DFT results

At the r2SCAN level, the vanadium interstitial in diamond-cubic germanium (most stable configuration of each charge state) shows an isotropic elastic dipole in charge state +2 with the Fermi level at the VBM (positive for lattice expansion) of 6.5 eV.